Calculated properties

initially bare ZrN(100), after adsorbing 7.2 O per nm², removal of one surface atom as Zr(g), 0.84 nm² cell
functional: RPBE//r²SCAN+rVV10
remark: not checked against measurements; a rebuilt layer, which a real surface needn't reach; an upper bound; the slab may be too thin
minimum removal energy over the sites sampled, any ligands coming from the surface: 9.28 eV

Ga(OH)$_2$(H$_2$O)-AsH$_2$ + Cl$_2$ reaction in water (Ga–As bond oxidation, cluster model of GaAs), stepwise oxidation mechanism, 3 additional explicit waters, etchant concentration 1 mol/L
functional: ωB97M-V/SMD//B3LYP-D4
remark: this method missed its lab check; the change with temperature is unreliable; rough, as its top isn't a saddle; the metal has fewer neighbors than in many solids, so may react far more easily than its film; the metal may hold too few waters; ωB97M-V's barriers on metals are below measured ones
activation free energy at 80 °C (largest rise from the reactants or any earlier minimum): 21.5 kJ/mol
log10 of the per-bond transition state theory rate in s⁻¹ at 80 °C in 1 M etchant: 9.7

Al in Fm-3m, adsorbed atomic O on the (111) surface, unreconstructed, with the B step (close-packed, with a triangular microfacet), on the vicinal (332) surface with terraces 13.1 Å wide, one O per 8.5 Å of step, with O at the step, in an fcc hollow, bonded to 2 Al of the step's edge and 1 Al of the terrace
functional: DFT (PBEsol)
remark: not checked against measurements
ΔE vs. lowest-energy terrace site: 0.02 eV

4H-SiC in P63mc, Mg on Si's site next to Mg on Si's site, in its lowest form at each charge
functional: r2SCAN meta-GGA
remark: the spin is unsure; not checked against measurements
(0/-) acceptor level above the valence band: 0.44 eV
pressure dependence of the (0/-1) level above E$_V$, d(E$_T$ − E$_V$)/dP: 1 meV/GPa
pressure derivative of the (0/-1) level depth below the conduction-band minimum: 1 meV/GPa

diamond(111) with every top-layer C capped by a single F, etch step (*C)3CF + F(g) → (*C)2CF2 + *C• (F• breaking the C-C back bond), 0.88 nm² supercell
functional: RPBE//r²SCAN+rVV10
remark: not checked against measurements
binding energy of the reactant on the surface before reaction (negative if bound): -0.03 eV

the aqueous oxidation of the Si-Ge bond of SiH3-GeH3 (a cluster model of SiGe) by H2O2 with HCl, 3 further explicit waters, etchant at 1 mol/L, its parts already together, one-step oxidation
functional: ωB97M-V/SMD//B3LYP-D4
remark: this method missed its lab check; ωB97M-V's barriers for Ge and SiGe are far above those from measured etch rates
activation free energy at 25 °C (largest rise from the reactants or any earlier minimum): 131.1 kJ/mol
log10 of the reaction rate per bond in 1/s from the Eyring equation at 25 °C with the preassociated etchant complex at 1 M: -10.2

(10-10) LaCl$_3$, reaction La(CH3COO)* + Cl* + CH3COOH(g) → La(CH3COO)2* + HCl(g) at a top La atom (originally bonded to 8 Cl), 1.96 nm² supercell
functional: rev-vdW-DF2//r²SCAN+rVV10
remark: not checked against measurements
reaction energy ΔE for taking up the ligand: -0.15 eV

Er-doped polar orthorhombic ZrO$_2$ (Pca2₁) with Er on 6.25% of cation sites and charge-compensating vacancies on 1.56% of O sites, (001) thin film, in-plane biaxial strain -2%, one Zr$_{30}$Er$_2$O$_{63}$ quasirandom supercell, homogeneous ferroelectric switching along the Pbcm path in which O²⁻ penetrates the cation planes
functional: DFT-LDA
remark: not checked against measurements
energy barrier to polarisation reversal, ΔE$_b$: 121.4 meV per formula unit
energy of the switched state relative to the initial state, with the dopant sites unchanged: 1.5 meV per formula unit
switched charge density along c divided by two (P$_s$): 67.5 μC/cm²

AlNb$_3$ in Pm-3n, #223, unsupported (100) film with a thickness of 0.46 nm, made, 3 atomic planes ending in Al/Nb at each surface, along whichever <100> direction in the film plane conducts better, 300 K
functional: PBEsol on rescaled r²SCAN geometries
remark: not checked against measurements; functionals differ widely on its moments
Sharvin conductance per width G$_{Sh}$/W at a Fermi-level offset of -0.2 eV: 3.43 G₀/nm
Sharvin conductance per width G$_{Sh}$/W at a Fermi-level offset of -0.1 eV: 4.10 G₀/nm
Sharvin conductance per width G$_{Sh}$/W at a Fermi-level offset of +0.1 eV: 4.92 G₀/nm
Sharvin conductance per width G$_{Sh}$/W at a Fermi-level offset of +0.2 eV: 4.85 G₀/nm

amorphous In-Ga-Zn oxide (In:Ga:Zn = 3:1:2), Zn atom (bonded to 4 O; 3.14 Å from the defect) at interstitial H (charge +1; as a hydroxyl; nearest metals Zn at 2.3 Å, Zn at 2.5 Å, Zn at 2.8 Å, Ga at 3.1 Å and Zn at 3.1 Å)
functional: HSE06 on r²SCAN geometries
remark: such values missed their lab check; a learned potential made the glass
⁶⁷Zn C_Q: -20.8 MHz

HF + Al(OH)$_2$(PH$_2$)(H$_2$O) reaction yielding PH$_3$ + AlF(OH)$_2$(H$_2$O) in water, purely implicit solvation in pure water, undissociated molecules at 1 M
functional: r²SCAN-D4/SMD//B3LYP-D4
remark: checked against only a few measurements; the continuum hydrates HF too weakly
reaction free energy at 25 °C: -150.3 kJ/mol

β-ZrF$_4$(100) with one extra ZrF$_4$ unit, reaction ZrI* + F* + SiI4(g) → ZrI2* + SiFI3(g) at the added Zr atom (originally bonded to 6 F), 1.54 nm² supercell
functional: HSE06-D3(BJ)//r²SCAN+rVV10
remark: not checked against measurements
reaction energy ΔE for taking up the ligand: -0.16 eV

single In atom adsorbed at the B step edge (triangular microfacet) of Ru(0001)
functional: transition-state theory on r²SCAN+rVV10 with PBEsol's prefactor
remark: this method missed its lab check on barriers; the slab's magnetism may be an artefact
terrace hopping rate per path at 25 °C: 4.6e+10 s⁻¹

zinc-blende InP, Vac$_\text{In}$–N$_\text{P}$ center, charge -2, spin 1/2, about Cs symmetry, nucleus: In with 4 P at 2.55 to 2.58 Å, 2.56 Å from the atom with the most spin, mean of 2 alike
functional: DD-PBE0 on HSE06 geometries
remark: the isotropic part lacks core polarization
A$_{iso}$(¹¹⁵In): -80.1 MHz
axial component of the ¹¹⁵In hyperfine tensor, (A∥ − a$_{iso}$)/2: -2.03 MHz

gaseous GaMe(tBu), name: (tert-butyl)(methyl)gallium
functional: binary-encounter-Bethe (BEB) theory on G0W0 levels//ωB97X-D3(BJ)
remark: not checked against measurements
total EI cross section (50 eV): 18.2 Å²
total EI cross section (70 eV): 19.0 Å²
total EI cross section (100 eV): 18.3 Å²
total EI cross section (200 eV): 14.5 Å²
total EI cross section (500 eV): 8.62 Å²
total EI cross section (1000 eV): 5.31 Å²

WF$_6$ on AlN(0001) covered by F at three-quarters of a monolayer, counted per top Al atom, non-dissociative adsorption, θ = 1.00 nm⁻²
functional: ωB97M-V//r²SCAN+rVV10
remark: not checked against measurements; the slab has an unscreened polarization field; a bond of the surface opens
E$_{ad}$ (negative values indicate attraction to the surface): -2.11 eV

Ge(110) with H termination away from the reaction site, reaction F* + H* → HF(g) (recombinative desorption) at two top atoms that face each other across a trough (Ge-F and Sn-H), 1.36 nm² supercell
functional: transition-state theory on HSE06-D3(BJ)//r²SCAN+rVV10 with a ωB97M-V cluster correction
remark: r2SCAN+rVV10 missed its lab check on barriers; the products lie above the transition state
log k (base 10, s⁻¹), 300 °C: 0.8
log k (base 10, s⁻¹), 400 °C: 2.6
log k (base 10, s⁻¹), 500 °C: 3.9

CCHCHCCHC(ads) → CHCHCCHC(ads) + C(ads) on tetragonal MoSi$_2$(110) with mixed Mo–Si termination
functional: r²SCAN+rVV10//rev-vdW-DF2
remark: not checked against measurements
reaction energy at infinite separation of the adsorbed species: 0.37 eV

amorphous 1:4:1 indium-gallium-zinc oxide, O atom (bonded to 1 In, 2 Ga and 1 Zn; 2.39 Å from the defect) at an O vacancy holding two H (charge +2; as one H on metal and a hydroxyl; the missing O was bonded to 1 In, 1 Ga and 1 Zn; nearest metals Ga at 2.1 Å, Zn at 2.2 Å, In at 2.7 Å, Ga at 2.8 Å and Zn at 3.1 Å)
functional: r2SCAN meta-GGA
remark: not checked against measurements; a learned potential made the glass; without the cell's charged background, about 0.2 eV higher per unit of positive charge; with the core hole its sign may differ
initial-state chemical shift of the O 1s binding energy from its mean in the defect-free film: 0.35 eV
O 1s BE shift (initial state only, same atom, defective minus pristine): 0.39 eV

InGaZnO$_4$ with an amorphous structure, O atom (bonded to 1 In, 1 Ga and 1 Zn; 3.04 Å from the defect) at interstitial H (charge -1; as H on metal; nearest metals Ga at 1.7 Å, Zn at 1.7 Å, Zn at 2.7 Å, Ga at 3.3 Å and Ga at 3.3 Å)
functional: LAK on r²SCAN geometries
remark: such values missed their lab check; a learned potential made the glass; usually not the lowest form at this charge; includes a lasting rearrangement of the glass
¹⁷O C_Q: 4.69 MHz

Al$_3$Pt$_2$ in P-3m1, #164, freestanding NW (wire axis ∥ [0001], D = 0.81 nm), 17 atoms/cell, cell formula Al$_{10}$Pt$_7$
functional: r2SCAN meta-GGA
remark: not checked against measurements
energy ΔE above the bulk crystal at T = 0 K with Pt metal as the reservoir for atoms in excess of stoichiometry: 0.824 eV per atom
nominal-area surface energy γ (0 K, excess atoms at the chemical potential of bulk Pt metal): 1.69 J/m^2

Pt–CH$_2$CHCH$_2$ bond cleavage in adsorbed Pt(CH$_2$CHCH$_2$), giving Pt* + CH$_2$CHCH$_2$*, on Pt(111)
functional: harmonic transition-state theory on optB88-vdW//rev-vdW-DF2
remark: the same calculation in rev-vdW-DF2 missed its lab check on barriers
log10 of the forward rate constant in s⁻¹ at 200 °C: 4.6
log10 of the forward rate constant in s⁻¹ at 300 °C: 6.0
log10 of the forward rate constant in s⁻¹ at 400 °C: 6.9
log10(k$_{rev}$/s⁻¹) at 300 °C, per site at unit coverages: 9.5

fluorinated monoclinic HfO2(001), with 7.6 bridging F per nm², C atom (bonded to 3 H and N; one of 4 alike) of intact adsorbed SiMe2(NMe2)2, coverage 0.95 per nm²
functional: r²SCAN ΔSCF on r²SCAN+rVV10 geometries
remark: not checked against measurements; one of several forms of this termination; the surface is metastable, as it has a lower form
C 1s binding energy shift relative to C bonded to 3 H and one N in gas-phase SiMe2(NMe2)2: 0.27 eV
C 1s core-level shift in the initial-state approximation, referenced to C bonded to 3 H and N in gaseous Me2Si(NMe2)2: 1.18 eV
relaxation part of the C 1s BE shift with respect to C bonded to 3 H and one N in gas-phase BDMADMS: -0.91 eV

amorphous InZnO_x (In/Zn = 2/1), In atom (bonded to 6 O; 2.48 Å from the defect) at interstitial H (charge +1; as a hydroxyl; nearest metals Zn at 2.4 Å, In at 2.5 Å, Zn at 2.5 Å, In at 2.9 Å and Zn at 3.1 Å)
functional: r2SCAN meta-GGA
remark: not checked against measurements; a learned potential made the glass; without the cell's charged background, about 0.2 eV higher per unit of positive charge; with the core hole its sign may differ
initial-state chemical shift of the In 1s binding energy from its mean in the defect-free film: -0.21 eV
In 1s BE shift (initial state only, same atom, defective minus pristine): 0.23 eV